DFT results

At the PET-OMat-S (machine-learned potential) level, MgCu2SiS4 (#121) shows an elastic constant C44 of 41.10 GPa, a Poisson's ratio (Hill average) of 0.327, a longitudinal speed of sound in a polycrystal of 5.844 km/s, a transverse speed of sound in a polycrystal of 2.962 km/s and an elastic Debye temperature of 370.9 K. According to PET-OMAD-S (machine-learned potential), theta-TaN (P-6m2) has an elastic constant C44 of 186.5 GPa, a highest zone-centre vibration of the computed cell of 544.0 cm⁻¹, a Poisson's ratio (Hill average) of 0.237, a longitudinal speed of sound in a polycrystal of 6.179 km/s, a transverse speed of sound in a polycrystal of 3.627 km/s and an elastic Debye temperature of 544.4 K.